DFT results

α-quartz germania by GGA-PBE → crystallographic density D_x 4.031 g/cm³, ⟨d_NN⟩ 1.766 Å, cell parameter a 5.089 Å, cell parameter along the c axis 5.766 Å, average distance from Ge to its 4 nearest neighbors 1.768 Å; vs measured: density = 4.25 g/cm³ (hexagonal, 298 K), a = 4.986, c = 5.647 Å (hexagonal)
Se in P3121 by GGA-PBEsol → theoretical widest DOS gap near the Fermi level E_F 0.361 eV, theoretical energy of the lowest unoccupied state relative to the highest occupied state 0.361 eV; vs measured: band gap = 1.77 eV (hexagonal)
(010)-oriented monoclinic cadmium metavanadate surface in C2/m, 3.6 Å film by SCAN (remark: doubtful: it includes the strain energy of another functional's geometry) → γ_surf 0.53 J m-2
orthorhombic PdSeS in Pca21 by GGA-PBEsol → wavenumber of the lowest-lying optical phonon at the Brillouin zone centre (negative if imaginary) 29.57 cm⁻¹
monoclinic indium aluminum nitride (InAl5N6) in Cm, neutral Al vacancy (site 1 of 5), 36-atom cell, from the pure elements by LDA (remark: doubtful: it includes the strain energy of another functional's geometry) → E_f 9.75 eV
cubic W-Au compound W5Au3 in Im-3m by PET-OMat-S (machine-learned potential) → formation enthalpy 0.61 eV atom⁻¹
h-tungsten(VI) oxide in P6/mmm, neutral W vacancy, 24-atom cell by GGA-PBE (remark: doubtful: the moment doesn't fit the electron count, so bands are partly filled on this k-mesh) → total magnetization of the cell 2.666 μ_B, largest atomic spin magnetic moment 0.378 μ_B
hexagonal molybdenum tungsten nitride (MoWN2) in P-6m2, (11-20)-oriented surface, 7.1 Å film by r²SCAN → density of states within about 0.2 eV of the Fermi energy 0.531 states/eV per atom
VCrP2Se8 in C2, sheet, 1 layer by r2SCAN+rVV10 → magnetic moment per atom 0.42 μB per atom
InGaSSe in P3m1, neutral In vacancy (next to 1 In and 3 S), 48-atom cell by PBE+D3(BJ) (remark: doubtful) → total magnetization of the cell 0.112 μ_B, largest atomic spin magnetic moment 0.006 μ_B
orthorhombic titanium niobium silicide (TiNbSi4) in Amm2, (010)-oriented surface, 7.0 Å film by r²SCAN → work function Φ 4.66 eV
In2SeS in Pmn21 by GGA-PBEsol → average volume per atom 24.4 A^3/atom
tetragonal AuGaGeTe4 in I-4, neutral Te-on-Au antisite defect, 35-atom cell, from the pure elements by MS2 (remark: doubtful: it includes the strain energy of another functional's geometry) → E_f 1.52 eV
trigonal silver chromium telluride (AgCrTe2) in P-3m1, (11-20)-oriented surface, 6.3 Å film by PET-OMat-S (machine-learned potential) → γ_surf 0.46 J m-2
Sc4Se3Te3, neutral Te-on-Se antisite defect (6-fold site) in a sheet, 20-atom cell, from the pure elements by GGA-PBE → E_f 0.82 eV
rhombohedral Re18SeN5 in R3, far pair by PET-MAD-S 1.6 (machine-learned potential) → pair interaction energy E_int (negative values indicate attraction) -0.046 eV
Co2CuAl, (001) film, about 8 Å thick (on the ordered crystal's own axes), with Zn for the outermost Al by GGA-PBEsol → density of states within about 0.2 eV of the Fermi energy 0.961 states/eV per atom, spin polarization around the Fermi energy -56.57 %, largest atomic spin magnetic moment 1.550 μ_B
tetragonal lanthanum iron cobalt silicide (La2FeCoSi2) in P-4m2 by WC → density of states within about 0.4 eV of the Fermi energy 0.606 states/eV per atom
monoclinic Sn4S5Te3 in Cm by GGA-PBE → density of states within about 0.4 eV of the Fermi energy 0.186 states/eV per atom
IrCoSi2 in P21, (001) surface, 4.6 Å film by GGA-PBE → work function Φ 4.70 eV
aluminum indium gallium selenide (Al5InGa2Se8), free-standing 2D crystal by PBE+D3(BJ) (remark: doubtful: it includes the strain energy of another functional's geometry) → mixing enthalpy ΔH_mix with respect to In3GaSe4 and Al3GaSe4 in the same 2D structure -6.367 meV atom⁻¹
MnGe in P213, (001) surface, 4.7 Å film by LDA → work function Φ 4.66 eV
BP in Fmm2, sheet, 2 layers by LDA → E_vac − E_CBM 4.64 eV
orthorhombic titanium monosilicide in Cmmm by LDA → density of states within about 0.4 eV of the Fermi energy 0.621 states/eV per atom